First-principles data

Formula, Case, Functional, Remark, Result
amorphous SiO2 surface with an OH density of 4.1 nm⁻², "reaction C6H15OSi* + H* → C6H16OSi at a full inhibitor layer of (tert-butyl)(dimethylamino)dimethylsilane (bound by SiMe2(tBu)(NMe2) + H* → SiC6H15* + C2H7N; 2.1 per nm²), 1.45 nm² surface unit cell", ωB97M-V//r2SCAN+rVV10, r2SCAN+rVV10 missed its lab check on layers' densities and losses; one patch of a glass that a learned potential made; the products lie above the transition state; the slab has a lower form, activation energy 1.37 eV
"Si(100)-(2×1), with one H on each dimer atom", "etch step (*Ge)2(*SiH)SiH + HCl(g) → (*Ge)2SiHCl + *SiH2 (HCl breaking the Si-Si dimer bond; Ge in place of two of the site's Si neighbours), 1.18 nm² cell", HSE06-D3(BJ)//r2SCAN+rVV10, r2SCAN+rVV10 missed its lab check on barriers, "activation energy E_a, referenced to the adsorbed state 1.42 eV; E_TS − E_separated reactants 1.24 eV; barrier height for the reverse reaction 2.20 eV; largest cumulative energy rise between any state and a later one on the reaction pathway 1.42 eV"